First-principles data

Hf6Mo3TlIn2 [Cmmm] by DFT-r2SCAN → mean nearest-neighbour (NN) distance of thallium for a coordination number of 14 3.225 Å